First-principles data

[r²SCAN+rVV10 on rev-vdW-DF2 geometries] (111) face of bare silver, ordered monolayer of the alcohol C4H10O (R-OH → RO* + ½ H2, R = butyl), areal density 3.97 nm⁻², 2-molecule supercell (remark: not checked against measurements): reaction energy per molecule (from the uncoated surface and the gas, negative if favourable) = -0.18 eV, work function of the uncoated surface = 4.53 eV
[BEEF-vdW on rev-vdW-DF2 geometries] unmodified HfO2(001) in the monoclinic phase, ordered monolayer of the carboxylic acid C7H5F9O2 (R-COOH → RCOO* + H*, R = 1H,1H,2H,2H-perfluorohexyl, H* on a surface anion), areal density 1.9 nm⁻², 1-molecule supercell (remark: not checked against measurements; the surface may rebuild to a lower form; includes a rearrangement of the surface): reaction energy per molecule (from the uncoated surface and the gas, negative if favourable) = -2.82 eV
[BEEF-vdW on rev-vdW-DF2 geometries] (111) face of bare platinum, ordered monolayer of the phosphonic acid C7H9O3P (R-PO(OH)2 → RPO3H* + ½ H2, R = benzyl), areal density 3.75 nm⁻², 1-molecule supercell (remark: not checked against measurements; includes a rearrangement of the surface): reaction energy per molecule (from the uncoated surface and the gas, negative if favourable) = -0.55 eV
[optB88-vdW on rev-vdW-DF2 geometries] bare MgO(100), ordered monolayer of the thiol C12H26S (R-SH → RS* + H*, R = dodecyl, H* on a surface anion), 3.25 molecules per nm², 2 per cell (remark: not checked against measurements; protons moved, so the layer isn't quite the equation's product): reaction energy per molecule (from the uncoated surface and the gas, negative if favourable) = -1.91 eV
[optB88-vdW on rev-vdW-DF2 geometries] adsorbate-free anatase TiO2(101), ordered monolayer of the thiol C7H8S (R-SH → RS* + H*, R = benzyl, H* on a surface anion), areal density 5.17 nm⁻², 2-molecule supercell (remark: not checked against measurements; protons moved, so the layer isn't quite the equation's product): reaction energy per molecule (from the uncoated surface and the gas, negative if favourable) = -1.17 eV
[BEEF-vdW on rev-vdW-DF2 geometries] bare rutile SnO2(110), ordered monolayer of the phosphonic acid C11H23O3P (R-PO(OH)2 → RPO3H* + H*, R = undec-10-enyl, H* on a surface anion), areal density 4.66 nm⁻², 2-molecule supercell (remark: not checked against measurements; sensitive to the slab's thickness; not every molecule is bonded to the surface; protons moved, so the layer isn't quite the equation's product): reaction energy per molecule (from the uncoated surface and the gas, negative if favourable) = -2.58 eV
[BEEF-vdW on rev-vdW-DF2 geometries] bare tetragonal SrTiO3(001), TiO2-ended, ordered monolayer of the amine C10H6F17N (R-NH2 → RNH2*, R = 1H,1H,2H,2H-perfluorodecyl), 1.65 molecules per nm², 1 per cell (remark: not checked against measurements): reaction energy per molecule (from the uncoated surface and the gas, negative if favourable) = -1.75 eV
[BEEF-vdW on rev-vdW-DF2 geometries] (0001) face of bare ruthenium, ordered monolayer of the amine C18H39N (R-NH2 → RNH2*, R = octadecyl), areal density 3.97 nm⁻², 1-molecule supercell (remark: not checked against measurements): reaction energy per molecule (from the uncoated surface and the gas, negative if favourable) = -1.86 eV, work function of the uncoated surface = 5.23 eV
[rev-vdW-DF2] (111) face of bare gold, ordered monolayer of the carboxylic acid C13H10O2 (R-COOH → RCOO* + ½ H2, R = biphenyl-4-yl), areal density 4.58 nm⁻², 2-molecule supercell (remark: not checked against measurements; without the herringbone reconstruction): reaction energy per molecule (from the uncoated surface and the gas, negative if favourable) = -0.42 eV, reaction energy per area (from the uncoated surface and the gas, negative if favourable) = -1.9 eV/nm², work function of the uncoated surface = 5.48 eV
[optB88-vdW on rev-vdW-DF2 geometries] bare (110)-oriented NiAl surface, ordered monolayer of the alcohol C18H38O (R-OH → RO* + ½ H2, R = octadecyl), areal density 4.33 nm⁻², 1-molecule supercell (remark: not checked against measurements): reaction energy per molecule (from the uncoated surface and the gas, negative if favourable) = -3.14 eV
[optB88-vdW on rev-vdW-DF2 geometries] (111) face of bare nickel, ordered monolayer of the alkyne C10H18 (R-C≡CH → RCC* + ½ H2, R = octyl), areal density 5.5 nm⁻², 2-molecule supercell (remark: not checked against measurements): reaction energy per molecule (from the uncoated surface and the gas, negative if favourable) = -2.54 eV
[BEEF-vdW on rev-vdW-DF2 geometries] 4H-SiC(0001) surface with 1 ML OH (one per outermost Si atom), ordered monolayer of the aminosilane C15H35NSi (O-H* + R-SiMe2(NMe2) → O-SiMe2R* + HNMe2, R = undecyl), areal density 2.44 nm⁻², 1-molecule supercell (remark: not checked against measurements; on the hexagonally stacked one of this polytype's two terraces): reaction energy per molecule (from the uncoated surface and the gas, negative if favourable) = -0.46 eV
[rev-vdW-DF2] (111) face of bare aluminum, ordered monolayer of the sulfonic acid C4H10O3S (R-SO3H → RSO3* + ½ H2, R = butyl), areal density 3.63 nm⁻², 1-molecule supercell (remark: not checked against measurements; a thicker slab binds a little more weakly): reaction energy per molecule (from the uncoated surface and the gas, negative if favourable) = -2.41 eV, reaction energy per area (from the uncoated surface and the gas, negative if favourable) = -8.8 eV/nm²
[BEEF-vdW on rev-vdW-DF2 geometries] bare (10-10)-oriented GaN surface, ordered monolayer of the amine C18H39N (R-NH2 → RNH2*, R = octadecyl), areal density 4.06 nm⁻², 2-molecule supercell (remark: not checked against measurements; protons moved, so the layer isn't quite the equation's product): reaction energy per molecule (from the uncoated surface and the gas, negative if favourable) = -2.69 eV
[r²SCAN+rVV10 on rev-vdW-DF2 geometries] bare (100)-oriented TiC surface, ordered monolayer of the phosphonic acid C12H27O3P (R-PO(OH)2 → RPO3H* + ½ H2, R = dodecyl), areal density 3.57 nm⁻², 1-molecule supercell (remark: not checked against measurements): reaction energy per molecule (from the uncoated surface and the gas, negative if favourable) = -2.87 eV, work function of the uncoated surface = 4.56 eV
[r²SCAN+rVV10 on rev-vdW-DF2 geometries] bare (100)-oriented TiN surface, ordered monolayer of the phosphonic acid C11H26NO3P (R-PO(OH)2 → RPO3H* + ½ H2, R = 11-aminoundecyl), areal density 4.48 nm⁻², 2-molecule supercell (remark: not checked against measurements): reaction energy per molecule (from the uncoated surface and the gas, negative if favourable) = -4.42 eV, work function of the uncoated surface = 2.78 eV